Simulation summary

1. SiHCl3 adsorbed on Ni/Si-terminated NiSi(111) precovered with 1.9 (EtCp) per nm², 1.54 nm² surface supercell: rev-vdW-DF2 (remark: this method missed its lab check on clean surfaces; the clean surface's cell may differ in width) coverage-induced change in adsorption energy from the clean surface (positive if weaker) -0.12 eV
2. a free-standing (111) film of 3 cation layers cut from polar orthorhombic (Pca21) ZrO2, polar axis c, with 4 H2O taken up on each face and 1 × (H⁺ taken off on the positive face and H⁺ added on the negative face) per 46 Å² cell: LDA on r2SCAN+rVV10 geometries (remark: not checked against measurements; some molecules are loosely bound and turn easily; sensitive to the arrangement of H) vacuum level difference between the polar faces (positive minus negative) 0.73 eV
3. O vacancy in a stack of monoclinic HfO2(001) sandwiched between Ti3AlC(001) electrodes, 4-fold Hf-coordinated site in m-HfO2, 4.3 Å from the electrode's outermost plane at interface 2, 7.5×10¹³ cm⁻²: HSE06 hybrid DFT (remark: one site in one model; includes a false magnetism of the electrode; not checked against measurements) defect formation energy at the electrode Fermi level, referenced to O2 molecules 6.30 eV, scavenging energy for moving this site's O to an interstitial site inside the electrode (negative = favourable) 2.31 eV, ΔE_scav for O from this site into a C vacancy already present in the electrode (< 0 favourable) 1.03 eV, ΔE for O transfer from this site to the nearest interface (negative = exothermic) 0.99 eV
4. tantalum disilicide (P6222, no. 180), P interstitial (P_i), lowest-energy site, P coordinated by 4 Si and 4 Ta, P from PH3 with H2 as by-product: PBEsol on rescaled r2SCAN geometries (remark: not checked against measurements) dissolution energy neglecting zero-point vibrations 3.89 eV, solution energy E_sol with r²SCAN ZPE 3.72 eV